Calculated properties

crystal, symmetry, system, functional, remark, result
ordered crystalline InGaZnO4, -, "migration of the P interstitial, q = +5", hybrid DFT (HSE06), "In r2SCAN a form with the displaced host atom further from the guest, or the host further rearranged, lies up to 0.3 eV below the lowest compact form", migration barrier (along [0 1 0]) 2.49 eV
Ag2InAlO4, P-3m1, Vac_Ag, r²SCAN with HSE06 band edges, further charges may be stable, transition level above valence band (0/-1) 0.27 eV; transition level below conduction band (0/-1) 1.78 eV
SrMgAu2Ga, I-4m2, "(101) surface, terminated by Mg over Au and, on the other side, terminated by Sr over Ga", DFT (r2SCAN), -, mean surface energy 0.89 J/m²; mean tensile surface stress averaged over directions 0.5 N/m
CuCoF6, P-1, -, r²SCAN+U, -, volume 11.5 Å³ per atom
La2NBr2F, Ibam, "Br_i, at the allowed chemical potentials that minimize its formation energy", r²SCAN with HSE06 band edges, -, formation energy with Fermi level at valence band top (charge +1) 3.51 eV; formation energy with Fermi level at valence band top (charge -1) 5.96 eV
CaAlO(BO3), Ccc2, "Si on B's site, in the growth that favours it most", r²SCAN with HSE06 band edges, further charges may be stable, formation energy with Fermi level in mid gap 0.64 eV
SbO2F, Cc, "O_F, in equilibrium with the host's decomposition products", r²SCAN with HSE06 band edges, further charges may be stable, formation energy with Fermi level in mid gap 1.43 eV
SrSnS3, Pnma, "Li_Sr, at the allowed chemical potentials that minimize its formation energy", r²SCAN with HSE06 band edges, further charges may be stable, formation energy with Fermi level in mid gap 0.96 eV
Zn2Sn2As3P, C2, Sn_Zn, hybrid DFT (HSE06), -, transition level above valence band (+2/+1) 0.95 eV; transition level below conduction band (+2/+1) 0.02 eV; transition level above valence band (+1/0) 0.97 eV; transition level below conduction band (+1/0) 0.00 eV
BiZnF6, P-31c, "(0001) surface, ending in half a plane of Zn over 3 F", DFT (r2SCAN), -, surface energy 0.14 J/m²
Sr2YTaO6, I4/m, "(001) surface, ending in O over 2 Sr, from the bulk band edges", hybrid DFT (HSE06), -, ionization potential 5.29 eV
InAlP2, I-42d, interstitial Al, r²SCAN with HSE06 band edges, further charges may be stable, unpaired electrons (charge +3) 0.00; unpaired electrons (charge +2) 1; unpaired electrons (charge +1) 0.00
AuSnF6, P-1, "(010) surface, terminated by F over F and F", r²SCAN+rVV10, -, surface energy 0.22 J/m²
wurtzite MgTe, -, "O_Te, at the allowed chemical potentials that minimize its formation energy", r²SCAN+rVV10 with HSE06 band edges, -, formation energy with Fermi level at valence band top (charge +1) 1.98 eV; formation energy with Fermi level at valence band top (charge 0) 2.12 eV; formation energy with Fermi level at valence band top (charge -1) 5.11 eV; formation energy with Fermi level at valence band top (charge -2) 8.69 eV
Ti7SiN8, Fm-3m, isolated Ba solute atom, DFT (r2SCAN), it replaces Ti, heat of solution at saturation 4.68 eV; change of volume 16.8 Å³ per solute atom
KTi5Se8, C2/m, "(40-1) surface, ending in Se over Se and Ti", DFT (r2SCAN), -, work function 4.35 eV
MgZn7O8, P3m1, Mg_i, r²SCAN with HSE06 band edges, further charges may be stable, transition level above valence band (+2/+1) 2.64 eV; transition level below conduction band (+2/+1) 0.18 eV; transition level above valence band (+1/0) 2.77 eV; transition level below conduction band (+1/0) 0.04 eV
In6TeO12, R-3, "(21-34) surface, terminated by O over In6TeO10, from the bulk band edges", hybrid DFT (HSE06), -, ionization potential 7.59 eV
Cu2BeSiS4, I-42m, "Vac_Si×, μ_Si at the Si-rich limit", DFT (r2SCAN), -, unrelaxed formation energy 4.52 eV
Sr3TiO5, I4/mcm, "(111) surface, terminated by a half layer of Sr2Ti2 over SrO3, from the bulk band edges", DFT (r2SCAN), -, ionization potential 2.91 eV
CaPd2As2, I4/mmm, "(101) surface, terminated by Ca over Pd", DFT (r2SCAN), -, work function 2.36 eV
BaZn2V2O8, P-3, "(10-10) surface, ending in half a plane of Ba over O", DFT (r2SCAN), -, surface energy 0.65 J/m²
Sr6Ge5N2, Pmmn, "(001) surface, terminated by 2 Sr over 2 Ge", DFT (r2SCAN), -, tensile surface stress averaged over directions 0.3 N/m
Cu2MgSiTe3S, Cm, Vac_Si, hybrid DFT (HSE06), further charges may be stable, transition level above valence band (-2/-3) 1.29 eV; transition level below conduction band (-2/-3) 0.43 eV